Simulation summary

Task: estimate the binary-encounter-Bethe (BEB) theory on Hartree-Fock orbitals with an ωB97M-V threshold result for gaseous Nb(NEt2)2 (name: bis(diethylamido)niobium) (remark: not checked against measurements; Hartree-Fock's electronic state may differ from DFT's).
Answer: electron-impact total ionization cross section (TICS) at 8 eV 0.595 Å², electron-impact total ionization cross section (TICS) at 10 eV 1.62 Å², electron-impact total ionization cross section (TICS) at 12 eV 2.93 Å², electron-impact total ionization cross section (TICS) at 15 eV 5.73 Å², electron-impact total ionization cross section (TICS) at 20 eV 12.3 Å² and electron-impact total ionization cross section (TICS) at 30 eV 21.9 Å²